Calculated properties

unsupported (111) nanosheet comprising 6 cationic layers of m-Hf0.5Zr0.5O2 (P21/c), plane-by-plane Hf–Zr alternation, no passivation, Sr_Hf ×1 and V_O ×1 per 49 Å², dopants in the outermost cation plane / LDA on r2SCAN+rVV10 geometries (remark: not checked against measurements) / solution energy (taking up rock-salt SrO and giving off monoclinic HfO2): -0.602 eV per Sr / change on doping in the vacuum-level step (face near the dopants minus far face): -0.43 eV
diamond cubic silicon, As–Pt defect pair (As(Si)–Pt(Si)), ground-state structure at each charge state q / r2SCAN / lowest principal value of the elastic dipole (positive if it expands the crystal) (charge +1, Fermi level at the valence band top): -5.6 eV / middle principal value of the elastic dipole (positive if it expands the crystal) (charge +1, Fermi level at the valence band top): -5.6 eV / highest principal value of the elastic dipole (positive if it expands the crystal) (charge +1, Fermi level at the valence band top): 12.1 eV
O-site vacancy in an amorphous InGaZnO4 model cooled at 270 K/ps, structure 8, 168 atoms per cell / r2SCAN + transition-state theory (remark: a learned potential made the glass; not checked against measurements; corrected for the glass's own relaxation) / log10 of the defect's diffusivity in cm²/s (charge +2, at 100 °C): -16.7 / log10 of the defect's diffusivity in cm²/s (charge +2, at 200 °C): -13.4 / log10 of the defect's diffusivity in cm²/s (charge +2, at 300 °C): -11.4 / log10 of the defect's diffusivity in cm²/s (charge +2, at 400 °C): -10.0
Rh(CH2CHCH2)(CO)* → Rh(CO)* + CH2CHCH2* on the (110) face of RhAl, Al/Rh-terminated, with 4.9 AlCl nm⁻² preadsorbed, surface cell area 1.01 nm² / harmonic transition-state theory on RPBE//rev-vdW-DF2 (remark: an adsorbed state may be short-lived) / log10 of the forward rate constant in s⁻¹ (200 °C): 9.2 / log10 of the forward rate constant in s⁻¹ (300 °C): 9.9 / log10 of the forward rate constant in s⁻¹ (400 °C): 10.4
slab model of the orthorhombic Pbcn Hf0.5Zr0.5O2 (101) surface (free-standing, 8 cation layers), orientation given in the axes of a 4.9 × 5.7 × 5.2 Å cell, Hf planes alternating with Zr planes, 2 H2O per surface, in-plane cell area 41 Å² / r2SCAN+rVV10 (remark: not checked against measurements; the bare film is only metastable; it may have no barrier to the lower form; sensitive to the arrangement of H; only metastable) / change in ionisation energy from the bare film (from the bulk band edge, mean of both faces): -0.27 eV
amorphous In-Ga-Zn oxide (In:Ga:Zn = 2:1:2), In atom (bonded to 6 O; 3.71 Å from the defect) at interstitial H (charge -1; as a hydroxyl; nearest metals In at 2.7 Å, Zn at 2.7 Å, Zn at 2.7 Å, Ga at 2.9 Å and Zn at 3.0 Å) / LAK on r2SCAN geometries (remark: such values missed their lab check, which had only other elements; a learned potential made the glass; metals trap two of the electrons, and in HSE06 such forms are almost never as stable as charge +1; includes a lasting rearrangement of the glass) / quadrupole coupling C_Q of ¹¹⁵In: 156 MHz
MoH2Cp2 adsorbed on Mo/Si-terminated tetragonal MoSi2(110) / detailed balance with unit sticking on rev-vdW-DF2 (remark: this method missed its lab check on binding energies) / log10 of the desorption rate constant in s⁻¹ (200 °C): -12.8 / log10 of the desorption rate constant in s⁻¹ (300 °C): -7.5 / log10 of the desorption rate constant in s⁻¹ (400 °C): -3.9
monoclinic hafnium oxide, Sn–W defect pair (Sn(Hf)–W(Hf)), charge -2, spin 1, about C1 symmetry, nucleus: Hf with 7 O at 2.06 to 2.26 Å, 3.39 Å from the atom with the most spin / DD-PBE0 on HSE06 geometries (remark: hardly checked against measurements for such a metal; the isotropic part lacks core polarization) / isotropic ¹⁷⁷Hf hyperfine coupling a: 6.99 MHz / axial ¹⁷⁷Hf hyperfine coupling b (A∥ = a + 2b): -0.22 MHz